1. Co3Ga3Ge (space group R-3m, rhombohedral): r²SCAN DOS within ~0.4 eV of EF 0.398 states/eV per atom, spin polarisation in the vicinity of the Fermi level 11.45 %, highest spin magnetic moment among all atomic sites 0.592 Bohr magnetons
2. In2SnGeO7 (space group Cm, monoclinic): GGA-PBEsol formation energy per atom -1.65 eV per atom
3. (010) MgCd2STe2 surface (space group Cm, monoclinic), 11.0 Å film: HSE surface energy 0.29 J/m^2
4. (11-20) Ag4CuIn3 surface (space group P3m1, trigonal), 4.6 Å film: HSE calculated E_gap 0.00 eV
5. Hf6NiTe2 (space group P31m, trigonal), Te-site Br, 1 in 6: AM05 DOS within ~0.4 eV of EF 0.700 states/eV per atom
6. BaBiBO4 (space group C2/m), neutral Bi vacancy, 42-atom cell: HSE calculated maximum gap around the Fermi energy 1.819 eV, calculated ε(lowest unoccupied) − ε(highest occupied) 1.616 eV, total spin magnetic moment of the cell 1 Bohr magnetons, highest spin magnetic moment among all atomic sites 0.432 Bohr magnetons
7. WMoSi4C6 (space group P3m1, trigonal), Si-site Al (site 1 of 4), 1 in 16: HSE DOS within ~0.4 eV of EF 0.196 states/eV per atom
8. SrGeF6 (space group R-3m, rhombohedral): optB88-vdW bulk elastic modulus 68 GPa